ωB97M-V/SMD//B3LYP-D4 gives the aqueous SiF3-OSi(OH)2F + H3PO4 reaction (Si–O cleavage, SiO2 cluster model) (1 M etchant, 3 more waters treated explicitly, associative channel) (remark: this method missed its lab check) an electronic energy of the third intermediate relative to the separated reactants (adduct) of -54.7 kJ/mol, an electronic energy of the fourth transition state relative to the separated reactants (Si-O breaks and H transfer) of -36.1 kJ/mol and an electronic energy of the product complex relative to the separated reactants of -53.4 kJ/mol.
ωB97M-V/SMD//B3LYP-D4 gives the water-induced splitting of the Si–N linkage of Si(NH2)2F-N(SiH3)2 (a molecular model of silicon nitride) in aqueous media (associative pathway in pure water, 3 extra explicit H2O) (remark: this method missed its lab check) an electronic energy of the third intermediate relative to the separated reactants (adduct) of -39.8 kJ/mol, an electronic energy of the fourth transition state relative to the separated reactants (Si-O forms and H transfer) of -33.7 kJ/mol, an electronic energy of the fourth intermediate relative to the separated reactants (adduct) of -123.1 kJ/mol, an electronic energy of the fifth transition state relative to the separated reactants (H transfer) of -52.8 kJ/mol, an electronic energy of the fifth intermediate relative to the separated reactants (adduct) of -56.1 kJ/mol and an electronic energy of the sixth transition state relative to the separated reactants (H transfer) of -42.2 kJ/mol.
ωB97M-V/SMD//B3LYP-D4 predicts that the aqueous cleavage of the Si-O bond of Si(OH)3-OSiH3 (a cluster model of SiO2) by water (helped by HF) (3 further explicit waters, etchant at 1 mol/L, associative path) (remark: this method missed its lab check) has an electronic energy of the third intermediate relative to the separated reactants (adduct) of 6.1 kJ/mol, an electronic energy of the fourth transition state relative to the separated reactants (Si-O breaks) of 7.1 kJ/mol and an electronic energy of the product complex relative to the separated reactants of -35.1 kJ/mol.
ωB97M-V/SMD//B3LYP-D4 gives the aqueous cleavage of the Si-O bond of Si(OH)2-O in the ring Si(OH)2O(Si(OH)2O)3 (a cluster model of SiO2) by water (3 further explicit waters, in pure water, associative path) (remark: this method missed its lab check) an electronic energy of the third intermediate relative to the separated reactants (adduct) of 5.3 kJ/mol, an electronic energy of the fourth transition state relative to the separated reactants (Si-O breaks) of 5.5 kJ/mol and an electronic energy of the product complex relative to the separated reactants of -49.2 kJ/mol.
ωB97M-V/SMD//B3LYP-D4 gives the aqueous cleavage of the Si-O bond of Si-OH at a corner of the cage Si4O6, whose other corners bear H (a cluster model of SiO2) by F⁻ (1 M etchant, 3 more waters treated explicitly, associative channel) (remark: this method missed its lab check) an electronic energy of the third intermediate relative to the separated reactants (adduct) of -70.8 kJ/mol and an electronic energy of the fourth transition state relative to the separated reactants (Si-O breaks) of -58.5 kJ/mol.
ωB97M-V/SMD//B3LYP-D4 predicts that Si–N bond cleavage in Si(NH2)3-NHCH3 (a cluster model of SiCN) by HF together with H3O⁺ in aqueous solution (associative route in 1 M pre-associated etchant with 3 extra explicit solvent waters) (remark: this method missed its lab check) has an electronic energy of the third intermediate relative to the separated reactants (adduct) of -214.8 kJ/mol, an electronic energy of the fourth transition state relative to the separated reactants (Si-F forms) of -177.8 kJ/mol, an electronic energy of the fourth intermediate relative to the separated reactants (adduct) of -260.1 kJ/mol, an electronic energy of the fifth transition state relative to the separated reactants (Si-N breaks) of -209.5 kJ/mol and an electronic energy of the product complex relative to the separated reactants of -304.6 kJ/mol.
ωB97M-V/SMD//B3LYP-D4 predicts that HF/HCl-induced Si–O scission in Si(OSiH3)(OH)2-OSiH3 (a cluster mimicking SiO2) in aqueous medium (associative route in 1 M pre-associated etchant with 3 extra explicit solvent waters) (remark: this method missed its lab check) has an electronic energy of the third intermediate relative to the separated reactants (adduct) of -48.0 kJ/mol, an electronic energy of the fourth transition state relative to the separated reactants (Si-O breaks) of -45.7 kJ/mol and an electronic energy of the product complex relative to the separated reactants of -69.1 kJ/mol.
ωB97M-V/SMD//B3LYP-D4 gives the reaction of the HF2⁻ anion with Hf(OH)3–OHf(OH)3 (model compound for HfO2) that cleaves the Hf–O linkage in water (1 further explicit water, etchant at 1 mol/L, a path on which the metal first binds the new group) (remark: this method missed its lab check; includes the metal's uptake of water; the metal may hold too few waters; with so few waters the separated reactants lie too high, so the etchant seems too reactive; forms with a further bridge, which can be much lower, were left out) an electronic energy of the third intermediate relative to the separated reactants (with the bond whole and a new group other than water on the metal) of -222.5 kJ/mol, an electronic energy of the fourth transition state relative to the separated reactants (Hf-O breaks) of -162.1 kJ/mol and an electronic energy of the product complex relative to the separated reactants of -167.1 kJ/mol.
ωB97M-V/SMD//B3LYP-D4 predicts that the aqueous Si(OSiH3)(OH)2-OSiH3 + NH3 reaction (Si–O cleavage, SiO2 cluster model) (1 M etchant, 3 more waters treated explicitly, associative channel) (remark: this method missed its lab check) has an electronic energy of the third intermediate relative to the separated reactants (adduct) of 13.4 kJ/mol, an electronic energy of the fourth transition state relative to the separated reactants (Si-O breaks) of 16.4 kJ/mol and an electronic energy of the product complex relative to the separated reactants of -27.9 kJ/mol.
ωB97M-V/SMD//B3LYP-D4 predicts that the aqueous cleavage of the Si-O bond of Si(OH)F2-OSiH3 (a cluster model of SiO2) by water (helped by H2PO4⁻) (3 further explicit waters, etchant at 1 mol/L, associative path) (remark: this method missed its lab check) has an electronic energy of the third intermediate relative to the separated reactants (adduct) of -29.3 kJ/mol, an electronic energy of the fourth transition state relative to the separated reactants (Si-O breaks) of -26.4 kJ/mol and an electronic energy of the product complex relative to the separated reactants of -47.9 kJ/mol.
ωB97M-V/SMD//B3LYP-D4 gives the reaction of the HF2⁻ anion with SiH(GeH3)(OH)–GeH3 (model compound for SiGe) that cleaves the Si–Ge linkage in water (1 M etchant, 3 more waters treated explicitly, associative channel) (remark: this method missed its lab check) an electronic energy of the third intermediate relative to the separated reactants (with the bond broken and a new group on the center) of -37.0 kJ/mol, an electronic energy of the fourth transition state relative to the separated reactants (H transfer) of -27.9 kJ/mol and an electronic energy of the product complex relative to the separated reactants of -149.8 kJ/mol.
ωB97M-V/SMD//B3LYP-D4 gives HF/H3PO4-induced Si–O scission in SiF3-OSiH3 (a cluster mimicking SiO2) in aqueous medium (associative route in 1 M pre-associated etchant with 3 extra explicit solvent waters) (remark: this method missed its lab check) an electronic energy of the third intermediate relative to the separated reactants (adduct) of -75.1 kJ/mol, an electronic energy of the fourth transition state relative to the separated reactants (Si-O breaks and H transfer) of -39.6 kJ/mol and an electronic energy of the product complex relative to the separated reactants of -48.7 kJ/mol.